Task: estimate the LAK on r2SCAN geometries result for an H atom (neighbours In at 1.77 Å (which has 4 O); nearest O at 2.58 and 2.85 Å) at interstitial H (charge -1; as H on metal; nearest metals In at 1.8 Å, Ga at 2.7 Å, In at 2.8 Å, Ga at 2.9 Å and Ga at 3.1 Å) in amorphous indium gallium oxide with an atomic In:Ga ratio of 1:1 (remark: such values missed their lab check, which had only other elements; a learned potential made the glass; usually not the lowest form at this charge).
Answer: quadrupole coupling C_Q of ²H 0.054 MHz and field-gradient asymmetry η 0.04

Task: estimate the LAK on r2SCAN geometries result for an H atom (neighbours Ga at 1.57 Å (which has 3 O), In at 1.99 Å (5 O); nearest O at 2.24 and 2.51 Å) at an O vacancy holding one H (charge -1; as H on metal; the missing O was bonded to 2 In and 1 Ga; nearest metals In at 1.7 Å, In at 1.8 Å, In at 2.1 Å, In at 3.0 Å and In at 3.6 Å) in amorphous phase of In-Ga-Zn-O with 4:1:1 cation stoichiometry (remark: such values missed their lab check, which had only other elements; a learned potential made the glass; it may ionize in a larger cell; metals trap two of the electrons, and in HSE06 such forms are almost never as stable as charge +1).
Answer: quadrupole coupling C_Q of ²H 0.099 MHz and field-gradient asymmetry η 0.08

Task: estimate the LAK on r2SCAN geometries result for an H atom (neighbours Zn at 1.70 Å (which has 3 O), In at 1.91 Å (5 O); nearest O at 2.71 and 2.74 Å) at an O vacancy holding one H (charge -1; as H on metal; the missing O was bonded to 1 In, 1 Ga and 1 Zn; nearest metals Zn at 2.0 Å, In at 2.1 Å, Ga at 2.2 Å, Ga at 2.6 Å and Ga at 2.9 Å) in amorphous InGaZnO4 (remark: such values missed their lab check, which had only other elements; a learned potential made the glass; it may ionize in a larger cell; metals trap two of the electrons, and in HSE06 such forms are almost never as stable as charge +1).
Answer: quadrupole coupling C_Q of ²H 0.067 MHz and field-gradient asymmetry η 0.18

Task: estimate the HSE06 on r2SCAN geometries result for an H atom (neighbours In at 1.74 Å (which has 4 O); nearest O at 2.53 and 2.82 Å) at interstitial H (charge -1; as H on metal; nearest metals In at 1.7 Å, Ga at 2.9 Å, In at 3.0 Å, In at 3.4 Å and In at 3.4 Å) in amorphous phase of In-Ga-Zn-O with 3:1:2 cation stoichiometry (remark: such values missed their lab check, which had only other elements; a learned potential made the glass; usually not the lowest form at this charge).
Answer: quadrupole coupling C_Q of ²H 0.060 MHz and field-gradient asymmetry η 0.06

Task: estimate the HSE06 on r2SCAN geometries result for an H atom (neighbours Zn at 1.64 Å (which has 4 O), Zn at 1.69 Å (3 O); nearest O at 2.72 and 2.73 Å) at interstitial H (charge -1; as H on metal; nearest metals Zn at 1.6 Å, Zn at 1.7 Å, Zn at 2.7 Å, Zn at 3.0 Å and Zn at 3.0 Å) in amorphous phase of In-Ga-Zn-O with 1:3:6 cation stoichiometry (remark: such values missed their lab check, which had only other elements; a learned potential made the glass; usually not the lowest form at this charge; the sign means little, as η is near 1).
Answer: quadrupole coupling C_Q of ²H 0.048 MHz and field-gradient asymmetry η 0.94

Task: estimate the LAK on r2SCAN geometries result for an H atom (of a hydroxyl; nearest O at 0.996 and 1.75 Å; its O has Zn at 1.98 Å (which has 4 O), In at 2.17 Å (5 O), Zn at 2.33 Å (5 O)) at interstitial H (charge +1; as a hydroxyl; nearest metals Zn at 2.5 Å, In at 2.6 Å, Zn at 2.6 Å, Zn at 2.6 Å and Zn at 2.6 Å) in amorphous indium zinc oxide with an atomic In:Zn ratio of 1:3 (remark: such values missed their lab check, which had only other elements; a learned potential made the glass).
Answer: quadrupole coupling C_Q of ²H 0.203 MHz and field-gradient asymmetry η 0.04

Task: estimate the LAK on r2SCAN geometries result for an H atom (neighbours Ga at 1.68 Å (which has 3 O), Zn at 1.92 Å (3 O), In at 2.22 Å (5 O); nearest O at 2.70 and 2.71 Å) at an O vacancy holding one H (charge +1; as H on metal; the missing O was bonded to 1 In, 1 Ga and 2 Zn; nearest metals Zn at 1.9 Å, Ga at 1.9 Å, In at 2.2 Å, Zn at 2.4 Å and In at 3.4 Å) in amorphous phase of In-Ga-Zn-O with 1:1:2 cation stoichiometry (remark: such values missed their lab check, which had only other elements; a learned potential made the glass).
Answer: quadrupole coupling C_Q of ²H 0.052 MHz and field-gradient asymmetry η 0.45

Q: What does HSE06 on r2SCAN geometries give for an H atom (neighbours In at 1.89 Å (which has 5 O), In at 1.90 Å (4 O); nearest O at 2.42 and 2.44 Å) at interstitial H (charge -1; as H on metal; nearest metals In at 1.9 Å, In at 1.9 Å, In at 2.6 Å, In at 2.6 Å and In at 3.8 Å) in In2O3 in the amorphous state (remark: such values missed their lab check, which had only other elements; a learned potential made the glass; usually not the lowest form at this charge)?
A: The quadrupole coupling C_Q of ²H is 0.047 MHz and the field-gradient asymmetry η is 0.48.

Q: What does LAK on r2SCAN geometries give for an H atom (neighbours Ga at 1.62 Å (which has 5 O), Ga at 2.19 Å (4 O); nearest O at 2.44 and 2.63 Å) at interstitial H (charge -1; as H on metal; nearest metals Ga at 1.6 Å, Ga at 2.2 Å, Ga at 3.2 Å, Ga at 3.3 Å and In at 3.4 Å) in amorphous In-Ga-Zn oxide (In:Ga:Zn = 1:4:1) (remark: such values missed their lab check, which had only other elements; a learned potential made the glass; usually not the lowest form at this charge; includes a lasting rearrangement of the glass)?
A: The quadrupole coupling C_Q of ²H is 0.073 MHz and the field-gradient asymmetry η is 0.05.

Task: estimate the HSE06 on r2SCAN geometries result for an H atom (neighbours Zn at 1.63 Å (which has 3 O), Ga at 1.77 Å (5 O); nearest O at 2.52 and 2.61 Å) at an O vacancy holding one H (charge -1; as H on metal; the missing O was bonded to 1 In, 1 Ga and 2 Zn; nearest metals Ga at 1.5 Å, Zn at 1.9 Å, Zn at 2.6 Å, In at 2.7 Å and Ga at 3.6 Å) in amorphous In-Ga-Zn oxide (In:Ga:Zn = 1:3:2) (remark: such values missed their lab check, which had only other elements; a learned potential made the glass; it may ionize in a larger cell; metals trap two of the electrons, and in HSE06 such forms are almost never as stable as charge +1).
Answer: quadrupole coupling C_Q of ²H 0.072 MHz and field-gradient asymmetry η 0.26

Task: estimate the LAK on r2SCAN geometries result for an H atom (neighbours Ga at 1.58 Å (which has 3 O), In at 2.01 Å (5 O); nearest O at 2.46 and 2.72 Å) at an O vacancy holding two H (charge +2; as one H on metal and a hydroxyl; the missing O was bonded to 1 In, 2 Ga and 1 Zn; nearest metals Ga at 1.7 Å, Ga at 2.2 Å, In at 2.4 Å, Zn at 2.5 Å and Zn at 3.6 Å) in amorphous phase of In-Ga-Zn-O with 1:2:1 cation stoichiometry (remark: such values missed their lab check, which had only other elements; a learned potential made the glass).
Answer: quadrupole coupling C_Q of ²H 0.082 MHz and field-gradient asymmetry η 0.30

Task: estimate the HSE06 on r2SCAN geometries result for an H atom (neighbours Zn at 1.72 Å (which has 3 O), In at 1.82 Å (4 O); nearest O at 2.47 and 2.65 Å) at interstitial H (charge -1; as H on metal; nearest metals Zn at 1.7 Å, In at 1.8 Å, Zn at 3.0 Å, In at 3.2 Å and In at 3.3 Å) in amorphous indium zinc oxide with an atomic In:Zn ratio of 2:1 (remark: such values missed their lab check, which had only other elements; a learned potential made the glass; usually not the lowest form at this charge).
Answer: quadrupole coupling C_Q of ²H 0.078 MHz and field-gradient asymmetry η 0.20

Task: estimate the DFT-r2SCAN result for an H atom (neighbours In at 1.94 Å (which has 4 O), In at 2.06 Å (5 O); nearest O at 2.78 and 2.83 Å) at an O vacancy holding two H (charge 0; as two H on metals; the missing O was bonded to 2 In and 1 Zn; nearest metals In at 2.1 Å, In at 2.1 Å, Zn at 2.2 Å, In at 3.2 Å and Zn at 3.2 Å) in amorphous phase of In-Ga-Zn-O with 5:1:3 cation stoichiometry (remark: such values missed their lab check, which had only other elements; a learned potential made the glass).
Answer: quadrupole coupling C_Q of ²H 0.043 MHz and field-gradient asymmetry η 0.32

Task: estimate the LAK on r2SCAN geometries result for an H atom (of a hydroxyl; nearest O at 1.037 and 1.43 Å; its O has In at 2.10 Å (which has 6 O), In at 2.20 Å (6 O), In at 2.27 Å (6 O)) at interstitial H (charge +1; as a hydroxyl; nearest metals In at 2.5 Å, In at 2.6 Å, In at 2.8 Å, In at 2.9 Å and In at 2.9 Å) in amorphous In-Ga-Zn oxide (In:Ga:Zn = 10:1:1) (remark: such values missed their lab check, which had only other elements; a learned potential made the glass; the structure isn't a minimum in HSE06; includes a lasting rearrangement of the glass).
Answer: quadrupole coupling C_Q of ²H 0.115 MHz and field-gradient asymmetry η 0.16

Task: estimate the LAK on r2SCAN geometries result for an H atom (of a hydroxyl; nearest O at 0.971 and 2.42 Å; its O has In at 2.15 Å (which has 6 O), In at 2.19 Å (6 O), In at 2.37 Å (5 O)) at interstitial H (charge +1; as a hydroxyl; nearest metals In at 2.6 Å, In at 2.6 Å, In at 2.7 Å, In at 2.8 Å and Zn at 3.5 Å) in amorphous In-Ga-Zn oxide (In:Ga:Zn = 5:1:6) (remark: such values missed their lab check, which had only other elements; a learned potential made the glass; includes a lasting rearrangement of the glass).
Answer: quadrupole coupling C_Q of ²H 0.286 MHz and field-gradient asymmetry η 0.01

Task: estimate the HSE06 on r2SCAN geometries result for an H atom (of a hydroxyl; nearest O at 0.968 and 2.11 Å; its O has Zn at 1.96 Å (which has 4 O), In at 2.22 Å (6 O)) at interstitial H (charge -1; as a hydroxyl; nearest metals Zn at 2.4 Å, Ga at 2.9 Å, In at 2.9 Å, In at 2.9 Å and In at 3.0 Å) in amorphous phase of In-Ga-Zn-O with 2:1:1 cation stoichiometry (remark: such values missed their lab check, which had only other elements; a learned potential made the glass; it may ionize in a larger cell; metals trap two of the electrons, and in HSE06 such forms are almost never as stable as charge +1).
Answer: quadrupole coupling C_Q of ²H 0.293 MHz and field-gradient asymmetry η 0.03

Task: estimate the HSE06 on r2SCAN geometries result for an H atom (neighbours Ga at 1.77 Å (which has 3 O), Ga at 1.91 Å (3 O), Zn at 1.98 Å (4 O); nearest O at 2.75 and 2.80 Å) at an O vacancy holding two H (charge +2; as one H on metal and a hydroxyl; the missing O was bonded to 2 Ga and 1 Zn; nearest metals Ga at 1.8 Å, Zn at 1.9 Å, Ga at 2.0 Å, Ga at 3.2 Å and Ga at 3.4 Å) in amorphous phase of In-Ga-Zn-O with 1:1:4 cation stoichiometry (remark: such values missed their lab check, which had only other elements; a learned potential made the glass; the sign means little, as η is near 1).
Answer: quadrupole coupling C_Q of ²H -0.043 MHz and field-gradient asymmetry η 0.88

Q: What does HSE06 on r2SCAN geometries give for an H atom (neighbours Ga at 1.55 Å (which has 3 O); nearest O at 2.55 and 2.68 Å) at interstitial H (charge -1; as H on metal; nearest metals Ga at 1.5 Å, In at 3.0 Å, In at 3.0 Å, Ga at 3.1 Å and Ga at 3.2 Å) in amorphous In-Ga oxide (In:Ga = 1:2) (remark: such values missed their lab check, which had only other elements; a learned potential made the glass; usually not the lowest form at this charge)?
A: The quadrupole coupling C_Q of ²H is 0.083 MHz and the field-gradient asymmetry η is 0.03.